Simulation summary

With HSE06, we obtain for K2NaCeCl6 (P21/c) a max abs(m) in Ce atomic spheres of 0.98 μ_B.

With HSE06, we obtain for Tl3BaMn2F9 (P-3m1) a max abs(m) in Mn atomic spheres of 4.20 μ_B.

With HSE06, we obtain for Ca2NiAsO6 (P21/m) a max abs(m) in Ni atomic spheres of 1.08 μ_B and a max abs(m) in O atomic spheres of 0.16 μ_B.

Calculations on Y2NiCoO6 (R-3) with HSE06 yield a max abs(m) in Ni atomic spheres of 1.61 μ_B and a max abs(m) in Co atomic spheres of 1.24 μ_B.

Calculations on SrMo2O2(P2O7)2 (P21/c) with HSE06 yield a max abs(m) in Mo atomic spheres of 0.42 μ_B.

Calculations on C16H20Cu2MgN2O22 (P-1) with HSE06 yield a max abs(m) in Cu atomic spheres of 0.76 μ_B.

Calculations on Ba2CrMoO6 (I4/mmm) with HSE06 yield a max abs(m) in Cr atomic spheres of 2.42 μ_B and a max abs(m) in Mo atomic spheres of 0.50 μ_B.

With HSE06, we obtain for Y2CoTiO6 (P2_1/c) a max abs(m) in Co atomic spheres of 2.62 μ_B.